Calculated properties

crystal & space group & case & theory & remark & result & experiment \\
\hline
SBN50 & P2/m & (100)-plane biaxial strain: +2.4%, cell clamped out of plane & r2SCAN & - & average nearest-neighbor distance 2.001 Å; shortest center-to-vertex distance in the Nb coordination polyhedron 1.875 Å; longest Nb–neighbour distance in the first coordination sphere 2.240 Å & - \\
Cd7Sn2 & P-31m & on the lattice of In7Sn2 & r2SCAN & - & average nearest-neighbor distance 3.260 Å; average nearest-neighbor distance at the 12-coordinate Cd site 3.347 Å & - \\
Heusler VFe$_2$Al & - & (001)-plane biaxial strain: +1%, cell clamped out of plane & r2SCAN & - & average nearest-neighbor distance 2.466 Å; shortest center-to-vertex distance in the Fe coordination polyhedron 2.466 Å; longest Fe–neighbour distance in the first coordination sphere 2.466 Å & - \\
Ti$_4$Mn$_3$Ru & Pmmm & at the lattice parameters of V$_4$Mn$_3$Ru & r2SCAN & - & average nearest-neighbor distance 2.473 Å; first-shell ⟨d⟩ at the Ti site 2.641 Å & - \\
U2N2S & P-3m1 & - & PBEsol & - & average nearest-neighbor distance 2.340 Å; lattice parameter a 3.741 Å; cell length c 6.376 Å; average nearest-neighbor distance at the 6-coordinate S site 2.796 Å & a = 3.818, c = 6.61 Å (Ce2O2S type, neutron diffraction) \\
Ti$_2$NbCo$_6$Ni$_3$ & R3m & (11$\bar{2}$0)-plane biaxial strain: +1%, cell clamped out of plane & r2SCAN & - & average nearest-neighbor distance 2.454 Å; shortest center-to-vertex distance in the Ti coordination polyhedron 2.495 Å; longest Ti–neighbour distance in the first coordination sphere 2.632 Å & - \\
Sn$_7$Pb$_2$Si$_5$ & R3m & at the lattice parameters of Sn$_7$Ge$_2$Si$_5$ & r2SCAN & - & average nearest-neighbor distance 2.562 Å; average nearest-neighbor distance at the 4-coordinate Pb site 2.737 Å & - \\
1T-CrTe2 & P-3m1 & on the lattice of NbTe2 & r²SCAN+rVV10 & - & average nearest-neighbor distance 2.702 Å; average nearest-neighbor distance at the 6-coordinate Cr site 2.702 Å & - \\
HfVSn$_2$S$_8$ & P3m1 & (0001)-plane biaxial strain: +1%, cell clamped out of plane & rev-vdW-DF2 & - & average nearest-neighbor distance 2.535 Å; shortest center-to-vertex distance in the Hf coordination polyhedron 2.544 Å; longest Hf–neighbour distance in the first coordination sphere 2.544 Å & - \\
TiWRu2Si4 & P2/m & on the lattice of TiWNi2Si4 & r2SCAN & - & average nearest-neighbor distance 2.434 Å; average nearest-neighbor distance at the 6-coordinate Ru site 2.438 Å & - \\
PbHg$_2$Zn$_3$Se$_6$ & Pmm2 & at the lattice parameters of CdHg$_2$Zn$_3$Se$_6$ & HSE06 & - & average nearest-neighbor distance 2.524 Å; average nearest-neighbor distance at the 4-coordinate Pb site 2.876 Å & - \\
RbAuF$_6$ & R$\bar{3}$ & ε$_{biax}$ = +0.5% in the (0001) plane & HSE06 & doubtful: two programs disagree under PBEsol & average nearest-neighbor distance 2.048 Å & - \\
Ru$_5$Co$_3$PtNi & P4mm & at the lattice parameters of Fe$_5$Co$_3$PtNi & PBEsol & - & average nearest-neighbor distance 2.449 Å; first-shell ⟨d⟩ at the Ru site 2.578 Å & - \\
C$_5$H$_8$Cl$_8$V$_2$O$_5$ & P2$_1$/c & at the lattice parameters of C$_5$H$_8$Cl$_8$Nb$_2$O$_5$ & r²SCAN+D3(BJ) & - & average nearest-neighbor distance 1.520 Å; first-shell ⟨d⟩ at the V site 2.115 Å & - \\
Li2MgNi3H9 & P-3m1 & +3% biaxial strain in the (0001) plane, other dimensions held & r2SCAN & - & average nearest-neighbor distance 1.777 Å; shortest center-to-vertex distance in the Li coordination polyhedron 2.261 Å; longest Li–neighbour distance in the first coordination sphere 2.380 Å & - \\
Ba$_3$Sc$_2$Cr$_2$As$_2$O$_5$ & I4/mmm & (100)-plane biaxial strain: -3%, cell clamped out of plane & r2SCAN & - & average nearest-neighbor distance 2.313 Å; shortest center-to-vertex distance in the As coordination polyhedron 2.502 Å; longest As–neighbour distance in the first coordination sphere 2.528 Å & - \\
Al$_6$PAs$_2$Sb$_3$ & P1 & at the lattice parameters of Ga$_6$PAs$_2$Sb$_3$ & r2SCAN & - & average nearest-neighbor distance 2.480 Å; average nearest-neighbor distance at the 4-coordinate Al site 2.545 Å & - \\
MnCo$_2$Ge & Fm$\bar{3}$m & (001)-plane biaxial strain: +3%, cell clamped out of plane & PBEsol & - & average nearest-neighbor distance 2.497 Å; shortest center-to-vertex distance in the Ge coordination polyhedron 2.497 Å; longest Ge–neighbour distance in the first coordination sphere 2.497 Å & - \\
Y$_2$NiAl$_4$Ge$_2$ & I4/mmm & (110)-plane biaxial strain: -3.6%, cell clamped out of plane & r2SCAN & - & average nearest-neighbor distance 2.550 Å; shortest center-to-vertex distance in the Al coordination polyhedron 2.389 Å; longest Al–neighbour distance in the first coordination sphere 3.000 Å & - \\
CuAlSiTe4 & I-4 & -3% biaxial strain in the (001) plane, other dimensions held & HSE06 & - & average nearest-neighbor distance 2.533 Å; shortest center-to-vertex distance in the Si coordination polyhedron 2.513 Å; longest Si–neighbour distance in the first coordination sphere 2.513 Å & - \\
H$_4$CoO$_2$Br$_2$ & C2/m & - & PBEsol & - & average nearest-neighbor distance 1.383 Å & - \\
Mg6SSeTe4 & No. 156 & [0001], [11-20] shear strain component = +3.38% & HSE06 & - & average nearest-neighbor distance 2.653 Å; shortest center-to-vertex distance in the Se coordination polyhedron 2.563 Å; longest Se–neighbour distance in the first coordination sphere 2.646 Å & - \\
antiperovskite Sr$_3$SnO & Pm$\bar{3}$m & under +1.5% shear between [110] and [001] & r2SCAN & - & average nearest-neighbor distance 2.786 Å; shortest center-to-vertex distance in the Sn coordination polyhedron 3.624 Å; longest Sn–neighbour distance in the first coordination sphere 3.663 Å & - \\
CaCdAl$_4$Ge$_2$ & R$\bar{3}$m & at the lattice parameters of CaCuAl$_4$Ge$_2$ & r2SCAN & - & average nearest-neighbor distance 2.575 Å; average nearest-neighbor distance at the 8-coordinate Cd site 2.596 Å & - \\